Calculations on Fe5Ni (P-3m1) with r2SCAN meta-GGA yield a total magnetic moment per atom of 2.4 μB per atom. Calculations on monoclinic ZnNa$_2$Si$_2$O$_6$ (C2/c) with r2SCAN meta-GGA yield a K$_0$ of 77 GPa. Calculations on triclinic CuGd$_3$O$_6$ (P$\bar{1}$) (temperature: 300) with Boltzmann equation in r2SCAN+U (remark: without scattering by spins) yield an isotropically averaged lattice contribution to the thermal conductivity at 300 K (DFT+U, r2SCAN functional) of 3.55 W/m·K, a lowest directional κ$_L$ at 300 K (r2SCAN+U, phonon BTE) of 3.04 W/m·K and a ratio of maximum to minimum directional lattice thermal conductivity at 300 K from the Boltzmann transport equation with r2SCAN+U of 1.29. Calculations on RaHo2PdO5 (#127) with full matrix elements in PBEsol, on HSE06's bands yield an electron mobility μ$_e$ (full matrix elements) of 1.3 cm²/(V s). Calculations on a (103)-oriented surface of triclinic Ti$_5$Sr$_5$O$_{13}$ (P$\bar{1}$) with r2SCAN meta-GGA yield a surface energy of 1.1 J/m^2. Calculations on a (001)-oriented surface of orthorhombic FeMnDy (Imma) with r2SCAN meta-GGA yield a surface energy of 1.5 J/m^2. Experiment gives Ba2GeO4 (orthorhombic, Pnma) a refractive index of 1.87 (at 589 nm, greatest principal value). With r2SCAN0, of the electrons alone, at long wavelengths, we obtain for orthorhombic Ba$_2$GeO$_4$ (Pnma) an optical anisotropy Δn of 0.049 and a refractive index n of 1.794. Calculations on triclinic In$_2$Rb$_4$S$_5$ (P$\bar{1}$) with r2SCAN+rVV10 yield a formation energy per atom of -1.2 eV atom⁻¹. Calculations on rhombohedral Ni$_2$Fe$_5$ (R$\bar{3}$m) with r2SCAN meta-GGA yield a formation energy per atom of 0.0 eV atom⁻¹. Calculations on rhombohedral Cd$_4$HgTe$_5$ (R3m) with perturbation theory (r2SCAN) yield an ε$_∞$ (AMSET input) of 8.7. Calculations on cubic ZnOsSc$_2$ (Fm$\bar{3}$m) with r2SCAN, from the Fermi surface yield a directionally averaged Drude plasma energy of 4.55 eV. With HSE06 hybrid DFT, we obtain for orthorhombic AgAsO$_2$ (Pbca) a computed VBM–CBM gap of 3.2 eV. With r2SCAN meta-GGA, we obtain for orthorhombic BaSb$_2$O$_7$B$_2$ (Pnma) an ε$_∞$ of 3.42, a wavenumber of the lowest optical phonon at the Γ point of 24 cm^-1 and a highest zone-centre phonon wavenumber with the longitudinal-optical (LO) correction of 1472 cm^-1. With r2SCAN+rVV10, we obtain for the (110) surface of Hg2ReO5 (P-1) a surface energy of 0.4 J/m^2. With r2SCAN, from the optical spectrum, we obtain for monoclinic Pd$_5$B (P2$_1$/c) an ω$_p$,intra of 4.95 eV. With Boltzmann equation in r2SCAN, we obtain for cubic CdHg$_3$Te$_4$ (P$\bar{4}$3m) a Wigner coherence term as a fraction of the total lattice thermal conductivity at 300 K (r2SCAN, Boltzmann transport) of 10.84 % and a mean fractional phonon linewidth at T = 300 K from r²SCAN Boltzmann transport calculations of 6.43 %.